First-principles data

With DFT-r2SCAN, we obtain for the (1 0 0) surface of USiS [P4/nmm] (slab thickness = 3.7 Å) a magnetic moment of 0.88 μB/atom.
Calculations on the (11-20) surface of Fe5Si [P-3m1] (5.9 Å film) with HSE12s yield a magnetic moment of 2.43 μB/atom.
Calculations on the (1 1 0) surface of Mn2CoZn [F-43m] (slab thickness = 8.0 Å) with DFT-PBEsol (remark: doubtful: the cells may be in different spin or electronic states, so their differences needn't come from the stated change) yield a magnetic moment of 0.90 μB/atom.
Calculations on the (10-11) surface of MgFe6Ge4 [R-3m] (slab thickness = 8.4 Å) with DFT-r2SCAN yield a magnetic moment of 1.37 μB/atom.
Calculations on the (110) surface of MnCo2Ga3 [P4/mmm] (3.9 Å film) with DFT-PBEsol yield a magnetic moment of 0.91 μB/atom.
With DFT (LDA), we obtain for K2IrBr6 [C2/m] a magnetic moment of 0.00 μB/atom.
Calculations on the (1 1 1) surface of K2VBr6 [Fm-3m] (slab thickness = 11.7 Å) with HISS yield a magnetic moment of 0.11 μB/atom.
With r2SCAN+rVV10, we obtain for the (1 0 0) surface of CaFeO3 [Pnma] (slab thickness = 10.5 Å) a magnetic moment of 0.80 μB/atom.
With DFT-PBEsol, we obtain for the (0 1 0) surface of TbH2O2Cl [P2_1/m] (slab thickness = 5.4 Å) (remark: not the ground state) a magnetic moment of 1.00 μB/atom.
Calculations on the (0 0 1) surface of TlFeBr3 [Pnma] (slab thickness = 15.1 Å) with optPBE-vdW yield a magnetic moment of 0.80 μB/atom.
Calculations on the (110) surface of LuCrO4 [I41/amd] (9.9 Å film) with DFT-PBEsol yield a magnetic moment of 0.17 μB/atom.
Calculations on MgFe3C [Pm-3m] with PBEsol+SOC yield a magnetic moment of 0.81 μB/atom.